Calculated properties

1. HfI2 adsorbed on Si-terminated HfSi(210) (axes b < c < a): rev-vdW-DF2 shortest Hf–Si bond length between adsorbate and surface 2.56 angstrom, shortest Hf(adsorbate)–Hf(surface) bond length 3.06 angstrom, shortest I–Hf bond length between adsorbate and surface 3.05 angstrom, longest Hf-I bond length in the adsorbate 2.80 angstrom